DFT results

compound, case, functional, remark, solute segregation energy with respect to the most stable solute site in bulk Mo (negative for attraction) [eV]
oxygen interstitial in the asymmetric 61.9° (1 -5 5)/(-7 -1 1) coincidence boundary (Σ17) of bcc molybdenum, "site ranked 3 of 60 by stability with a machine-learned interatomic potential (1 = most stable), 0.71 solute atoms/nm²", PBEsol, not checked against measurements; the solute changed the boundary's structure, -2.30